cubic AlAs(110) on a cubic GaAs(110) substrate was studied in r2SCAN+rVV10, where its work of separation per unit area equals 1.84 J/m^2, its smallest cross-interface atomic separation equals 2.45 Å and its interface dipole barrier equals -0.0979 eV.
Mo(110) bonded to Mo₂C(111) was studied in r2SCAN+rVV10, where its interface separation energy equals 4.38 J/m^2, its Wad (capped at 2γ_metal) equals 4.38 J/m^2, its contact angle equals 72.6 degrees and its interface distance d_int equals 1.69 Å.
cubic NaCl(110) on a rhombohedral Y₆WO₁₂(112̄0) substrate was studied in r2SCAN+rVV10, where its work of separation per unit area equals 0.701 J/m^2, its smallest cross-interface atomic separation equals 2.29 Å and its interface dipole barrier equals 1.47 eV.
Within r2SCAN+rVV10, Im-3m Mo(110) on P42/mnm IrO2(100), fit 2 is found to have a work of separation per unit area of 5.10 J/m^2, a smallest cross-interface atomic separation of 2.03 Å and a contact potential of -1.51 eV.
cubic NaI(100) on a tetragonal RbN₃(112) substrate, coincidence cell 4 was studied in r2SCAN+rVV10, where its work of separation per unit area equals 0.281 J/m^2, its smallest cross-interface atomic separation equals 2.40 Å and its interface dipole barrier equals 0.897 eV.
Ru(0001) bonded to N-terminated tungsten carbide-structured TaN(0001) was studied in r2SCAN+rVV10, where its interface separation energy equals 3.74 J/m^2, its Wad (capped at 2γ_metal) equals 3.74 J/m^2, its contact angle equals 81.1 degrees and its interface distance d_int equals 1.70 Å.
Within r2SCAN+rVV10, orthorhombic Co₂Si(100) on a cubic BN(110) substrate, coincidence cell 2 (remark: this method failed a lab check: work of separation) is found to have a work of separation per unit area of 2.28 J/m^2.
cubic CaSe(100) on a cubic NiO(100) substrate was studied in r2SCAN+rVV10, where its work of separation per unit area equals 0.678 J/m^2, its smallest cross-interface atomic separation equals 2.74 Å and its interface dipole barrier equals 0.289 eV.